Simulation summary

| crystal | symmetry | functional | G [GPa] | E [GPa] |
|---|---|---|---|---|
| NiPd₈B | C2/m, no. 12 | DFT-PBEsol | 52 | 144 |
| FeTh₂N₄ | I4/mmm, no. 139 | DFT-PBEsol | 124 | 316 |
| Cd₂CoO₄ | Fddd, no. 70 | DFT-r2SCAN | 30 | 83 |
| VPd₅ | I4₁/amd, no. 141 | DFT-r2SCAN | 68 | 181 |
| TaFeB | P-62m | DFT-r2SCAN | 187 | 454 |
| KBa₄Bi₃O | I4/mcm, no. 140 | r²SCAN+rVV10 | 18 | 44 |
| HoFeC₂ | Cc, no. 9 | DFT-r2SCAN | 99 | 249 |
| SrSn₂As₂ | R3̄m, no. 166 | r²SCAN+rVV10 | 35 | 85 |
| TlTe₂ | R3̄m, no. 166 | DFT-r2SCAN | 7 | 18 |
| Sc2Ge2TeF13 | P-1 | r²SCAN+rVV10 | 36 | 86 |
| Rb3Y2(AsO4)3 | C2/c | DFT-r2SCAN | 37 | 96 |
| Nb₃AlC | Cmcm, no. 63 | DFT-r2SCAN | 105 | 267 |
| Ba₃TiN₃ | P6₃/m, no. 176 | DFT-r2SCAN | 16 | 42 |
| Tl₆Ba₆Hf₄IrTa₇O₃₆ | R3̄m, no. 166 | DFT-r2SCAN | 77 | 200 |
| Sr₂IrO₃ | Immm, no. 71 | DFT-r2SCAN | 68 | 172 |
| Mn₂Au | I4/mmm, no. 139 | DFT-r2SCAN | 55 | 141 |
| FeCo₄ | I4/m, no. 87 | DFT-r2SCAN | 109 | 278 |
| MgFe₃Cu₂Al₄ | P4/mmm, no. 123 | r²SCAN+rVV10 | 74 | 181 |
| NaZnIn3Bi4 | P-43m | r²SCAN+rVV10 | 19 | 49 |
| BiCuO3 | R3c | DFT-r2SCAN | 61 | 159 |
| Hf₃Zn₂ | I4/mmm, no. 139 | DFT-r2SCAN | 55 | 143 |
| Co₃Ga | P4/mmm, no. 123 | DFT-r2SCAN | 94 | 240 |
| KIn₄As₃ | P3̄m1, no. 164 | r²SCAN+rVV10 | 19 | 50 |
| MnMoTeO6 | P21212 | DFT-r2SCAN | 30 | 76 |